Relaxed structures from a DFT study of these cases:
- Zr in place of one Pt atom in the top plane of the Pt(111) surface
- Zr in place of one Pt atom 2.3 Å below the Pt(111) surface
- Zr in place of one Pt atom 4.6 Å below the Pt(111) surface

They can include metastable forms, forms that only their symmetry keeps from distorting, and reference structures, such as a clean host or a free molecule. Many lattices were held, and may come from another functional. Learned potentials proposed many of the starting structures, and made any amorphous part.

A slab (41 Pt and 1 Zr atoms), relaxed in rev-vdW-DF2 with the first 14 atoms held:
42
Lattice="7.3901 0 0 -3.695 6.4 0 0 0 24.9" pbc="T T F"
Pt 4.223 0.61 5.5
Pt -0.528 1.524 5.5
Pt 2.111 2.438 5.5
Pt 4.751 3.352 5.5
Pt 0 4.267 5.5
Pt 2.639 5.181 5.5
Pt -2.112 6.095 5.5
Pt 5.807 0.305 7.781
Pt 1.056 1.219 7.781
Pt 3.695 2.133 7.781
Pt -1.056 3.048 7.781
Pt 1.584 3.962 7.781
Pt 4.223 4.876 7.781
Pt -0.528 5.79 7.781
Pt 7.379 0.003 10.043
Pt 2.641 0.904 10.043
Pt 0.534 2.75 10.043
Pt 5.275 1.831 10.062
Pt 3.17 3.658 10.062
Pt -1.585 4.568 10.062
Pt 1.055 5.486 10.065
Pt 4.22 0.602 12.348
Pt -0.53 1.527 12.312
Pt 2.11 2.437 12.312
Pt 4.747 3.353 12.342
Pt 0.004 4.272 12.348
Pt 2.63 5.186 12.347
Pt -2.117 6.095 12.312
Pt 1.052 1.219 14.584
Pt 3.69 2.134 14.606
Pt -1.06 3.047 14.606
Pt 4.219 4.876 14.606
Pt 5.799 0.294 14.666
Pt 1.571 3.971 14.666
Pt -0.522 5.794 14.666
Pt 2.665 0.965 16.912
Pt 5.301 1.818 16.921
Pt 0.464 2.744 16.911
Pt 3.14 3.639 16.921
Pt -1.592 4.6 16.921
Pt 3.72 6.349 16.911
Zr 1.052 5.486 16.959

A slab (41 Pt and 1 Zr atoms), relaxed in rev-vdW-DF2 with the first 14 atoms held:
42
Lattice="7.3901 0 0 -3.695 6.4 0 0 0 24.9" pbc="T T F"
Pt 4.223 0.61 5.5
Pt -0.528 1.524 5.5
Pt 2.111 2.438 5.5
Pt 4.751 3.352 5.5
Pt 0 4.267 5.5
Pt 2.639 5.181 5.5
Pt -2.112 6.095 5.5
Pt 5.807 0.305 7.781
Pt 1.056 1.219 7.781
Pt 3.695 2.133 7.781
Pt -1.056 3.048 7.781
Pt 1.584 3.962 7.781
Pt 4.223 4.876 7.781
Pt -0.528 5.79 7.781
Pt 2.645 0.919 10.045
Pt 5.28 1.82 10.045
Pt 1.048 5.488 10.044
Pt 0.528 2.743 10.057
Pt 3.169 3.662 10.073
Pt -1.588 4.57 10.073
Pt -3.691 6.397 10.072
Pt 4.224 0.61 12.335
Pt -0.531 1.535 12.326
Pt 2.105 2.429 12.327
Pt 0.013 4.264 12.326
Pt 4.736 3.363 12.363
Pt 2.658 5.19 12.363
Pt -2.111 6.075 12.363
Pt 5.847 0.346 14.614
Pt 1.091 1.193 14.605
Pt 3.642 2.147 14.614
Pt -1.093 3.033 14.604
Pt 1.592 4.004 14.604
Pt -0.51 5.737 14.614
Zr 4.224 4.876 14.757
Pt 2.639 0.892 16.913
Pt 5.263 1.846 16.912
Pt 0.53 2.745 16.865
Pt 1.081 5.496 16.912
Pt 0.008 0.005 16.99
Pt 3.165 3.662 16.991
Pt -1.581 4.568 16.991

A slab (41 Pt and 1 Zr atoms), relaxed in rev-vdW-DF2 with the first 14 atoms held:
42
Lattice="7.3901 0 0 -3.695 6.4 0 0 0 24.9" pbc="T T F"
Pt 4.223 0.61 5.5
Pt -0.528 1.524 5.5
Pt 2.111 2.438 5.5
Pt 4.751 3.352 5.5
Pt 0 4.267 5.5
Pt 2.639 5.181 5.5
Pt -2.112 6.095 5.5
Pt 5.807 0.305 7.781
Pt 1.056 1.219 7.781
Pt 3.695 2.133 7.781
Pt -1.056 3.048 7.781
Pt 1.584 3.962 7.781
Pt 4.223 4.876 7.781
Pt -0.528 5.79 7.781
Pt 0.002 0.006 10.064
Pt 2.635 0.913 10.064
Pt 5.269 1.836 10.077
Pt 0.532 2.74 10.064
Pt 3.179 3.663 10.077
Pt -1.584 4.56 10.077
Pt 1.056 5.486 10.079
Pt -0.555 1.504 12.349
Pt 2.108 2.474 12.348
Pt -2.077 6.083 12.348
Pt 4.191 0.625 12.352
Zr 4.752 3.354 12.379
Pt 0.006 4.23 12.351
Pt 2.67 5.205 12.351
Pt 5.808 0.3 14.638
Pt 1.057 1.22 14.634
Pt 3.685 2.131 14.625
Pt -1.045 3.04 14.626
Pt 1.58 3.965 14.638
Pt 4.228 4.89 14.626
Pt -0.522 5.794 14.638
Pt 5.275 1.835 16.927
Pt 3.174 3.658 16.927
Pt -1.585 4.566 16.927
Pt 1.056 5.485 16.941
Pt -0.01 0.027 16.977
Pt 2.622 0.893 16.976
Pt 0.556 2.738 16.977
